Calculated properties

rock-salt ScSb (Fm-3m), (001) surface, 8.8 Å film | WC (remark: doubtful: it includes the strain energy of another functional's geometry) | surface energy 0.67 J/m²
Co (Fm-3m), (001) surface, 5.3 Å film | MEAM (force field) | surface energy 2.15 J/m² [experiment: Co (Fm-3m): mean surface energy = 1.95 J/m² (solid at melting point)]
rhombohedral GeSiCSn (R3m, rhombohedral), (11-20) face, 5.6 Å film | DFT-PBEsol | surface energy 1.23 J/m²
orthorhombic VPtNi (Pmmm, orthorhombic), (110) face, 8.5 Å film | DFT-r2SCAN (remark: doubtful: it includes the strain energy of another functional's geometry) | surface energy 2.28 J/m²
WGeSi (I4mm), (110) surface, 11.5 Å film | rev-vdW-DF2 (remark: doubtful: it includes the strain energy of another functional's geometry) | surface energy 2.20 J/m²
orthorhombic Cu2MnSn (Ama2, orthorhombic), (100) face, 4.3 Å film | MACE-MPA-0 (machine-learned potential) (remark: not the ground state) | surface energy 0.85 J/m²
breithauptite (nickel antimonide) (P6_3/mmc, hexagonal), (10-10) face, 3.4 Å film | DFT-PBE | surface energy 0.77 J/m²
orthorhombic titanium monosilicide (TiSi) (Cmmm, orthorhombic), (010) face, 10.3 Å film | DFT-PBEsol | surface energy 1.40 J/m²